amorphous Ti₀.₆₂Si₀.₃₈ contact on Si (sample 1) with As in place of the Si atom at site 8 in the film (adjacent to 6 Ti and 2 Si) by r²SCAN (unrelaxed, k points: 4) → E_seg (bulk → site) -0.64 eV, change in electron barrier height (ΔΦB,n) -0.034 eV
phosphorus dopant occupying germanium site 3 in atomic plane 1, surrounded by 1 Ti, 2 Ge and 2 Si atoms, in sample 17 of the interface between Si₀.₅Ge₀.₅ and amorphous Ti₀.₅₀(Si,Ge)0.50 by HSE06 + spin-orbit coupling → E_seg (bulk → site) -0.86 eV, change in electron barrier height (ΔΦB,n) -0.126 eV
Al at film void site 2 (neighbors Mo ×1, Si ×5) in a-Mo₀.₃₃Si₀.₆₇/Si contact stack sample #3 by HSE06 + spin-orbit coupling → E_seg (bulk → site) -1.23 eV, change in electron barrier height (ΔΦB,n) -0.039 eV
O adsorbed on monolayer Rh on Os(0001) under +1.6% strain by r²SCAN → Ead of O at 1/4 ML coverage -2.05 eV, work function change at 1/4 ML 0.52 eV